Q: What does HSE06@PBE give for an atomically thin sheet of Bi4SSeTe4 [C2/m] (2-layer stack)?
A: The ionization potential (IP) is 5.22 eV.

Task: estimate the DFT (PBEsol) result for IrPtSi2 [P21/m] (remark: without LO-TO splitting).
Answer: ω_max(Γ) 444 1/cm

Q: What does DFT (PBE) give for a (010)-oriented surface of YSc3InN5 [Imm2] (thickness t = 6.9 Å)?
A: The ionization potential (IP) is 3.72 eV.

Q: What does DFT (PBEsol) give for a (001) film of Cu (about 7 Å thick, with Sn for the outermost Cu)?
A: The density of states within about 0.2 eV of the Fermi energy is 0.285 states/eV per atom.

Task: estimate the DFT-LDA result for a thin film exposing the (110) face of InSb (approximately 14 Å thick, with N on the outermost Sb sites).
Answer: average distance from each atom to its closest neighbor 2.492 Å, distance between the outermost atomic planes 9.752 Å and nearest-neighbour distance from a substitution site to the rest of the slab 2.109 Å

Q: What does r2SCAN meta-GGA give for v_Ag^0 in chalcopyrite AgInS2 [I-42d] (32-atom host supercell)?
A: The avg. 1NN radial relaxation around the defect (+ outward, − inward) is -0.124 Å and the largest displacement of a host atom is 0.130 Å.

Task: estimate the r²SCAN+rVV10 result for La2YSe3 [Immm].
Answer: density of states within about 0.4 eV of the Fermi energy 0.525 states/eV per atom

Task: estimate the DFT (PBE) result for the (110) surface of Fe3Al [Fm-3m] (8.1 Å film).
Answer: surface energy per unit area 2.14 J m-2

Task: estimate the DFT (PBE) result for Sc2O2Se [I4/mmm].
Answer: unit-cell edge length a 3.629 Å, lattice parameter c 11.40 Å, volumetric mass density 4.444 g/cc, average distance from each atom to its closest neighbor 2.295 Å and mean bond length at the Sc site for 4-fold coordination 2.080 Å

Task: estimate the r2SCAN meta-GGA result for Bi_Li in MnPd2Li [Fm-3m] (1-in-8 replacement) (remark: doubtful).
Answer: total spin moment per cell 36.99 μ_B

Q: What does HSE06@PBE give for an atomically thin sheet of SbGaSe2Te?
A: The computed VBM–CBM gap is 0.37 eV.

Q: What does HSE06@PBE give for a (11-20)-oriented surface of w-BN (thickness t = 7.7 Å)?
A: The conduction band minimum below the vacuum level is 2.07 eV.
Measurements on BN (cubic, F-43m) find an electron affinity of -0.3 eV.

Q: What does LDA+SOC give for Sb_Sn in α-SnO (25% Sb doping)?
A: The density of states within about 0.4 eV of the Fermi energy is 0.223 states/eV per atom.

Task: estimate the r²SCAN+D3(BJ) result for an atomically thin sheet of ordered WSe1.5S0.5 [Cm] (thickness 1 layer).
Answer: cleavage energy E_cl 0.45 J m-2

Q: What does PET-OMat-S (machine-learned potential) give for Zr4C3N [Pm-3m]?
A: The excess enthalpy over a mechanical mixture of Fm-3m ZrN and Fm-3m ZrC is -43.89 meV per atom.

Q: What does r2SCAN meta-GGA give for C_N in Cu2NF [P-4m2] (25% C doping)?
A: The density of states within about 0.4 eV of the Fermi energy is 0.298 states/eV per atom.

Q: What does PET-OMat-S (machine-learned potential) give for a (101)-oriented surface of Ir2ZnB2 [I4/mmm] (thickness t = 11.6 Å)?
A: The surface energy per unit area is 1.86 J m-2.

Q: What does DFT (PBE) give for Re_Mo in TaMoS4 [P-6m2] (-1.2% (0001) epitaxial strain, dopant fraction 1/4) (remark: doubtful: it includes the strain energy of another functional's geometry)?
A: The ΔE_sub is 1.28 eV.

Q: What does PBE+D3(BJ) give for ordered GaTe0.5Se0.5 [Cm]?
A: The mean interlayer d-spacing is 5.001 Å.

Q: What does r2SCAN meta-GGA give for Ni_Co in IrCo3Si4 [R3] (16.7% Ni doping)?
A: The unit-cell edge length a is 6.344 Å, the lattice parameter c is 7.813 Å, the ⟨d⟩ from the doped site to its 13 NNs is 2.569 Å and the relative variation of the volume per atom is 0.494 %.

Task: estimate the rev-vdW-DF2 result for Hf2ZrS2Se4 [Cm].
Answer: orientationally averaged effective hole mass (harmonic average) 0.329 m_e

Q: What does r2SCAN meta-GGA give for AgCu7O4 [R-3m]?
A: The unit-cell edge length a is 6.087 Å and the lattice parameter c is 15.09 Å.

Task: estimate the r2SCAN meta-GGA result for Mg4SnSiO8 [F-43m].
Answer: ΔH_f -2.72 eV per atom

Q: What does DFT (PBEsol) give for a (001) film of SrO (about 13 Å thick, with Mn for the outermost Sr)?
A: The conduction band minimum below the vacuum level is 4.45 eV.